Simulation summary

Task: estimate the HSE06 result for a Fe–Zr defect pair (Fe_Ga–Zr_Ga) in beta-Ga2O3 (charge +1, spin 5/2, on the Ga site with 6 O at a mean 2.00 Å and the Ga site with 6 O at a mean 2.00 Å, about C1 symmetry, nucleus: O with 2 Ga at 1.84 to 1.95 Å and 1 Fe at 1.92 Å, 1.92 Å from the atom with the most spin).
Answer: ¹⁷O isotropic hyperfine coupling constant -14.0 MHz, ¹⁷O anisotropic HFCC A_aniso (A∥ = A_iso + 2A_aniso) -2.64 MHz, ¹⁷O quadrupolar coupling constant CQ 4.17 MHz, η_EFG 0.78, net spin within the atom's Voronoi cell 0.157 electrons and s-orbital spin population in the atom's PAW sphere 0.009 electrons

Q: What does PBEsol on HSE06 geometries give for Hf-site Ni in hafnon (HfSiO4) (charge -1, spin 3/2, about Cs symmetry, nucleus: O with 1 Si at 1.62 Å, 1 Hf at 2.10 Å and 1 Ni at 2.13 Å, 2.13 Å from the atom with the most spin, mean of 2 alike)?
A: The ¹⁷O isotropic hyperfine coupling constant is -16.3 MHz, the ¹⁷O anisotropic HFCC A_aniso (A∥ = A_iso + 2A_aniso) is -9.81 MHz, the ¹⁷O quadrupolar coupling constant CQ is 3.97 MHz and the net spin within the atom's Voronoi cell is 0.173 electrons.

Task: estimate the r²SCAN on HSE06 geometries result for a Mg–S defect pair (Mg_Si–S_O) in alpha-quartz SiO2 (charge -1, spin 1/2, about C1 symmetry, nucleus: O with 2 Si at 1.61 Å, 3.45 Å from the atom with the most spin) (remark: in a test radical the isotropic part was over 25% off the all-electron value).
Answer: ¹⁷O isotropic hyperfine coupling constant -2.65 MHz and ¹⁷O anisotropic HFCC A_aniso (A∥ = A_iso + 2A_aniso) -0.81 MHz

Q: What does HSE06 give for Mg-site Na in MgO (charge 0, spin 1/2, about Cs symmetry, nucleus: O with 6 Mg at 2.09 to 2.13 Å, 2.9 Å from the atom with the most spin, mean of 2 alike) (remark: HSE06, which gave the structure, may spread the hole too far; its structure isn't quite that of the measured centre)?
A: The ¹⁷O isotropic hyperfine coupling constant is -2.37 MHz, the ¹⁷O anisotropic HFCC A_aniso (A∥ = A_iso + 2A_aniso) is -7.47 MHz, the ¹⁷O quadrupolar coupling constant CQ is -0.91 MHz, the η_EFG is 0.36, the net spin within the atom's Voronoi cell is 0.043 electrons and the s-orbital spin population in the atom's PAW sphere is 0.001 electrons.

Q: What does PBEsol on HSE06 geometries give for a W–Zr defect pair (W_Hf–Zr_Hf) in monoclinic HfO2 (charge 0, spin 1, about C1 symmetry, nucleus: O with 1 W at 2.13 Å and 3 Hf at 2.14 to 2.25 Å, 2.13 Å from the atom with the most spin)?
A: The ¹⁷O isotropic hyperfine coupling constant is 0.01 MHz, the ¹⁷O anisotropic HFCC A_aniso (A∥ = A_iso + 2A_aniso) is -2.73 MHz, the ¹⁷O quadrupolar coupling constant CQ is -2.00 MHz and the net spin within the atom's Voronoi cell is 0.064 electrons.

Task: estimate the r²SCAN on HSE06 geometries result for a La–N defect pair (La_Zr–N_O) in ordered Hf0.5Zr0.5O2 (Pc, #7) (polar orthorhombic phase, Hf and Zr in alternate (001) planes, charge +1, spin 1/2, on the O site with 2 Hf and 2 Zr at a mean 2.19 Å, about C1 symmetry, nucleus: O with 1 N at 1.35 Å, 1 Zr at 2.25 Å and 2 Hf at 2.33 to 2.45 Å, 1.35 Å from the atom with the most spin) (remark: in a test radical the isotropic part was over 25% off the all-electron value).
Answer: ¹⁷O isotropic hyperfine coupling constant -35.8 MHz and ¹⁷O anisotropic HFCC A_aniso (A∥ = A_iso + 2A_aniso) -37.8 MHz

Q: What does PBEsol on HSE06 geometries give for a H–H defect pair (H_i–H_i) in θ-Al2O3 (C2/m, #12) (charge -1, spin 1/2, about C1 symmetry, nucleus: O with 3 Al at 1.77 to 1.88 Å, 2.26 Å from the atom with the most spin) (remark: this charge is never the stable one)?
A: The ¹⁷O isotropic hyperfine coupling constant is -36.0 MHz, the ¹⁷O anisotropic HFCC A_aniso (A∥ = A_iso + 2A_aniso) is -6.81 MHz, the ¹⁷O quadrupolar coupling constant CQ is 2.71 MHz and the net spin within the atom's Voronoi cell is 0.042 electrons.

Task: estimate the PBEsol on HSE06 geometries result for vanadium (V, which isn't a vacancy) on Sn's site in rutile SnO2 (P42/mnm) (charge 0, spin 1/2, about D2h symmetry, nucleus: O with 1 V at 1.95 Å and 2 Sn at 2.10 Å, 1.95 Å from the atom with the most spin, mean of 2 alike).
Answer: ¹⁷O isotropic hyperfine coupling constant -0.74 MHz, ¹⁷O anisotropic HFCC A_aniso (A∥ = A_iso + 2A_aniso) 1.47 MHz, ¹⁷O quadrupolar coupling constant CQ 4.78 MHz and net spin within the atom's Voronoi cell -0.015 electrons

Q: What does DD-PBE0 on HSE06 geometries give for an Y–H defect pair (Y_Ge–H_i) in hexagonal GeO2 (charge +1, spin 1/2, about C1 symmetry, nucleus: O with 1 Ge at 1.79 Å and 1 Y at 3.03 Å, with the most spin) (remark: a lower, rearranged state exists)?
A: The ¹⁷O isotropic hyperfine coupling constant is -44.0 MHz, the ¹⁷O anisotropic HFCC A_aniso (A∥ = A_iso + 2A_aniso) is -139 MHz, the ¹⁷O quadrupolar coupling constant CQ is -14.8 MHz and the net spin within the atom's Voronoi cell is 0.969 electrons.

Q: What does r²SCAN on HSE06 geometries give for Fe on Y's site in cubic Y2O3 (Ia-3) (charge -2, spin 3/2, on the Y site with 6 O at a mean 2.28 Å, about C1 symmetry, nucleus: O with 4 Y at 2.22 to 2.29 Å, 3.72 Å from the atom with the most spin) (remark: in a test radical the isotropic part was over 25% off the all-electron value)?
A: The ¹⁷O isotropic hyperfine coupling constant is 3.64 MHz and the ¹⁷O anisotropic HFCC A_aniso (A∥ = A_iso + 2A_aniso) is 0.65 MHz.

Q: What does DD-PBE0 on HSE06 geometries give for a Nb–vacancy defect pair (Nb_Zr–Va_O) in monoclinic ZrO2 (charge 0, spin 1/2, on the O site with 4 Zr at a mean 2.21 Å, about C1 symmetry, nucleus: O with 1 Nb at 2.17 Å and 3 Zr at 2.19 to 2.22 Å, 2.17 Å from the atom with the most spin)?
A: The ¹⁷O isotropic hyperfine coupling constant is 1.93 MHz, the ¹⁷O anisotropic HFCC A_aniso (A∥ = A_iso + 2A_aniso) is -2.80 MHz, the ¹⁷O quadrupolar coupling constant CQ is 1.05 MHz and the net spin within the atom's Voronoi cell is 0.026 electrons.

Task: estimate the r²SCAN on HSE06 geometries result for Zn-site Tc in ZnO (charge +3, spin 1, about C3v symmetry, nucleus: O with 1 Tc at 1.98 Å and 3 Zn at 2.09 Å, 1.98 Å from the atom with the most spin) (remark: in a test radical the isotropic part was over 25% off the all-electron value).
Answer: ¹⁷O isotropic hyperfine coupling constant -8.62 MHz and ¹⁷O anisotropic HFCC A_aniso (A∥ = A_iso + 2A_aniso) 4.61 MHz

Task: estimate the r²SCAN on HSE06 geometries result for Os on Ti's site in tetragonal SrTiO3 (I4/mcm) (charge +2, spin 1, about C1 symmetry, nucleus: O with 1 Os at 1.88 Å, 1 Ti at 2.12 Å and 2 Sr at 2.71 to 2.79 Å, 1.88 Å from the atom with the most spin, mean of 2 alike) (remark: some of the distortion may be the host's own; in a test radical the isotropic part was over 25% off the all-electron value).
Answer: ¹⁷O isotropic hyperfine coupling constant -5.25 MHz and ¹⁷O anisotropic HFCC A_aniso (A∥ = A_iso + 2A_aniso) -8.21 MHz

Task: estimate the r²SCAN on HSE06 geometries result for Ti-site Os in rutile TiO2 (charge +1, spin 3/2, about D2h symmetry, nucleus: O with 1 Os at 1.96 Å and 2 Ti at 1.99 to 2.00 Å, 1.96 Å from the atom with the most spin, mean of 2 alike) (remark: in a test radical the isotropic part was over 25% off the all-electron value).
Answer: ¹⁷O isotropic hyperfine coupling constant -3.10 MHz and ¹⁷O anisotropic HFCC A_aniso (A∥ = A_iso + 2A_aniso) 2.33 MHz